Simulation summary

trigonal Ir2Cu in P-3m1, no. 164 by r²SCAN => net magnetic moment 0.00 μB per atom
Mn3Pd20P6 in Fm-3m by r²SCAN (remark: the magnetic order is undecided) => net magnetic moment 0.16 μB per atom
rocksalt protactinium monocarbide by r²SCAN+rVV10 => net magnetic moment 0.00 μB per atom
pyrochlore lanthanum zirconate by HSE06 => net magnetic moment 0.00 μB per atom